When Mg3Cd2O5 (#71) (+2% biaxial strain in the (001) plane) is calculated with MACE-MPA-0+D3(BJ) (machine-learned potential), the E_strained − E_unstrained is 6.928 meV atom⁻¹ and the average in-plane stress (σxx + σyy)/2 (tensile > 0) is 4.953 GPa.

We ran GFN1-xTB (tight binding) on In6P5As (#6) (+1% biaxial strain in the (001) plane) and found that its E_strained − E_unstrained is 1.669 meV atom⁻¹ and its average in-plane stress (σxx + σyy)/2 (tensile > 0) is 1.044 GPa.

When hexagonal graphite (C) (+2% biaxial strain in the (0001) plane) is calculated with rVV10, the E_strained − E_unstrained is 25.70 meV atom⁻¹ and the average in-plane stress (σxx + σyy)/2 (tensile > 0) is 22.05 GPa.

When Ruddlesden-Popper Sr3Fe2O6 (-1.2% biaxial strain in the (110) plane) is calculated with PET-OMat-S (machine-learned potential), the E_strained − E_unstrained is 3.199 meV atom⁻¹ and the average in-plane stress (σxx + σyy)/2 (tensile > 0) is -2.992 GPa.

We ran PET-MAD-S 1.6 (machine-learned potential) on Al2S3 (#167) (+1.5% biaxial strain in the (0001) plane) and found that its E_strained − E_unstrained is 5.255 meV atom⁻¹ and its average in-plane stress (σxx + σyy)/2 (tensile > 0) is 3.198 GPa.

When CsTlF3 (#225) (+0.8% biaxial strain in the (110) plane) is calculated with DFT-PBE, the E_strained − E_unstrained is 0.053 meV atom⁻¹ and the average in-plane stress (σxx + σyy)/2 (tensile > 0) is 0.295 GPa.

We ran AM05 on Ti6BSi2 (#189) (+4.5% shear strain between [1-100] and [0001]) (remark: doubtful: it includes the strain energy of another functional's geometry) and found that its E_strained − E_unstrained is 10.78 meV atom⁻¹.

When WMo3Se8 (#187) (+0.5% uniaxial strain along [1-100]) is calculated with PET-MAD-S 1.6+D3(BJ) (machine-learned potential), the E_strained − E_unstrained is 0.268 meV atom⁻¹ and the uniaxial normal stress (compression negative) is 0.817 GPa.

We ran DFT-PBE on SnGeSc4Te8 (#21) (+2% biaxial strain in the (001) plane) and found that its E_strained − E_unstrained is 5.709 meV atom⁻¹ and its average in-plane stress (σxx + σyy)/2 (tensile > 0) is 1.509 GPa.

When Ag2InGaS4 (I-4) (-0.8% uniaxial strain along [001]) is calculated with PBE+D3(BJ), the E_strained − E_unstrained is 0.113 meV atom⁻¹ and the uniaxial normal stress (compression negative) is -0.196 GPa.

When Sn3SiO8 (#65) (+3% uniaxial strain along [001], other dimensions held) is calculated with rigid-ion Morse (force field), the E_strained − E_unstrained is 13.48 meV atom⁻¹ and the uniaxial normal stress (compression negative) is 12.65 GPa.

When Cu3VSeS3 (R3m) (+2.25% biaxial strain in the (0001) plane) is calculated with DFT (r2SCAN), the E_strained − E_unstrained is 4.302 meV atom⁻¹ and the average in-plane stress (σxx + σyy)/2 (tensile > 0) is 1.623 GPa.